Compound & Symmetry & System & Theory & Electron work function [eV] \\
\hline
SrNi2In2 & - & (001) surface slab, around 10 Å in thickness, indices relative to the ordered structure's axes, outermost In exchanged for Tl & PBEsol & 4.03 \\
Ti4VN4 (001) surface & I4/m, No. 87 & d_slab = 6.3 Å & HSE06 & 2.74 \\
ScAu & - & (110) film, about 14 Å thick & optB88-vdW & 3.27 \\
TiNbRu2 (110) surface & P4/mmm, No. 123 & d_slab = 8.6 Å & HSE06 & 4.57 \\